With rev-vdW-DF2, we obtain for CH3F/γ-TiAl(110) (Al-terminated) (remark: this method missed its lab check on binding energies) a harmonic free energy of adsorption at 10 Pa (200 °C) of 0.76 eV, a harmonic free energy of adsorption at 10 Pa (300 °C) of 0.96 eV and a harmonic free energy of adsorption at 10 Pa (400 °C) of 1.15 eV.
With rev-vdW-DF2, we obtain for HN(CH3)2 adsorbed on the Mo (110) facet (remark: this method missed its lab check on binding energies) a harmonic free energy of adsorption at 10 Pa (200 °C) of -0.03 eV, a harmonic free energy of adsorption at 10 Pa (300 °C) of 0.22 eV and a harmonic free energy of adsorption at 10 Pa (400 °C) of 0.47 eV.
With ωB97M-V//ωB97X-D3(BJ), we obtain for gaseous AsH2(SMe) (name: (methanethiolato)arsine) a change in the cation's energy on relaxing from the neutral's geometry of -0.37 eV.
Calculations on rutile TiO2 with 1 Ti replaced by Hf in a supercell of 8 formula units (coherent (110) epilayer on SnO2 substrate, SG Cm, ideal rutile crystal axes (a ≤ b)) with r²SCAN+rVV10 (remark: not checked against measurements; functionals give different space groups; for one orientation of the dopants) yield a lattice constant a of 4.611 Å, a lattice constant b of 4.611 Å, a lattice constant c of 3.201 Å, a volume per formula unit of 33.95 Å³ and a largest deviation of a cell angle from 90° of 4.0 degrees.
With CCSD(T)//ωB97X-D3(BJ), we obtain for the gas-phase dissociative ionization e⁻ + GeH2(thf) → GeH2 + THF⁺ + 2 e⁻ (thf: tetrahydrofuran) (remark: not checked against measurements) a thermochemical threshold energy at 0 K of 10.18 eV.
With HSE, we obtain for substitutional Mn on the Ga site (Mn_Ga) in monoclinic Ga1 In1 O4 Zn1 (P2/m) (Ga and Zn ordered in rows, charge +2, spin 1, about Cs symmetry, nucleus: O with 1 Mn at 1.67 Å and 2 Zn at 2.12 Å, 1.67 Å from the atom with the most spin) a principal ¹⁷O hyperfine value (smallest in size) of 5.36 MHz, a principal ¹⁷O hyperfine value (middle in size) of 13.0 MHz, a principal ¹⁷O hyperfine value (largest in size) of -30.4 MHz and a core-polarization part of the isotropic ¹⁷O hyperfine coupling of -2.16 MHz.
With HSE, we obtain for an O vacancy holding two H in amorphous In-Zn oxide (In:Zn = 1:1) (mean over sites) (remark: a learned potential made the glass; not checked against measurements) a lowest single-hop barrier (charge 0, H moves among the metals) of 0.66 eV.
With r²SCAN+rVV10, we obtain for Mg and Zr co-doped wurtzite AlN (12.5% and 12.5% of cation sites, respectively) (σ = 0, single SQS configuration, Al36Mg6Zr6N48) a density of 3.612 g/cm³, an effective polar phonon frequency (perpendicular to c) of 618 cm-1 and an effective polar phonon frequency (along c) of 490 cm-1.
With transition-state theory on HSE06-D3(BJ)//r²SCAN+rVV10, we obtain for the reaction [C5H7O2]* + MoCp2H2 → H* + [C5H7O2]MoH(C5H5)2 (MoCp2H2 = bis(cyclopentadienyl)dihydridomolybdenum) at a full inhibitor layer of acetylacetone (enol) (bound by Hacac + NH2* → C5H7O2* + NH3; 3.4 per nm²) on amorphous Si3N4 surface with 4.3 NH2 nm⁻² and 4.3 NH nm⁻² (1.16 nm² supercell, gas pressure 10 Pa) (remark: not checked against measurements; a structure isn't fully relaxed; from a constrained structure, not a true saddle; its edge-sharing tetrahedra may be unusually reactive; one patch of a glass that a learned potential made; the slab has a lower form; with estimated vibrations) a Arrhenius activation energy of the reaction from the adsorbed state (250 °C) of 6.43 eV, a log10 of the rate constant of the reaction from the adsorbed state in s⁻¹ (250 °C) of -50.4 and a log10 of the reaction probability per collision (250 °C) of -61.9.
Calculations on the mean line of the regular Hf atoms inside the orthorhombic Hf0.5Zr0.5O2 in a stack of orthorhombic Hf0.5Zr0.5O2(100) on amorphous Al2O3 with PBEsol on HSE06 geometries (remark: one small model of the interface; the alloy is an ordered stand-in; the frozen core made Hf's shifts 21% too large in test molecules) yield a standard deviation over atoms of the initial-state Hf 4f shift of 0.09 eV.
Calculations on the gas-phase dissociative electron attachment e⁻ + AlH3(PH3) → AlH2(PH3)⁻ + H with ωB97M-V//ωB97X-D3(BJ) (remark: not checked against measurements) yield a thermochemical threshold energy at 0 K of 2.77 eV.
With LDA, we obtain for perovskite-structured CaTiO3 ((110) film at +2% biaxial strain, space group Pna21, pseudocubic axes a ≤ b, single domain at 0 K and fixed strain) (remark: the same calculation in r2SCAN+rVV10 missed its lab check; the cell is polar, so this may be a frozen ferroelectric's response; r2SCAN+rVV10 overestimates undoped CaTiO3's permittivity) a permittivity between fields of ±1 MV/cm (normal to the film) of 138, a polarization induced by 1 MV/cm (normal to the film) of 12.17 μC/cm² and an energy density stored at 1 MV/cm (normal to the film) of 5.74 J/cm³.